Formula; Symmetry; Functional; Remark; Result
ZnRh₉W₂; P4/mmm, tetragonal; r²SCAN; -; "ε1 at 633 nm 3.8; ε2 at 633 nm 46"
RhMg₂Ca; Pnma, orthorhombic; r²SCAN; -; "number of 4d electrons per rhodium atom in filled states 9.1; occupied Rh 4d band center relative to the Fermi level -2.00 eV"
YScPtAg; P4mm; r²SCAN; -; volume 20.6 Å³/atom
OsHgY₂O₈; Cmmm, orthorhombic; r²SCAN; -; "me* along b 0.88 m_e; me* along a 1.2 m_e; effective electron mass in the c direction 3.1 m_e"
CsTl2InCl4; P2/m; r2SCAN+rVV10; -; "minimum thallium–chlorine bond distance d_min 3.16 Å; minimum indium–chlorine bond distance d_min 3.24 Å; minimum cesium–chlorine bond distance d_min 3.33 Å"
Ti₈Gd₇O₂₆; P1, triclinic; r2SCAN+U; -; incompressibility 127 GPa
In₂IrNi; P4/mmm, tetragonal; r²SCAN; metallic, and in good metals electrons carry most of the heat; "Pugh's ductility index (B/G) 2.87; P-wave velocity VP 4.37 km/s; shear sound velocity 2.13 km/s; mean sound velocity vm 2.40 km/s; TD 283 K; glass limit of κ_lat 0.76 W/(m K)"
PbB5O7F3; Cmc21; r2SCAN shifted to the HSE06 gap; -; "refractive index in the long-wavelength limit 1.62; optical dielectric constant 2.63; RI at 589 nm 1.64; Δn (long-wavelength limit) 0.081; birefringence value (Δn) at λ = 589 nm 0.085; Vd 62"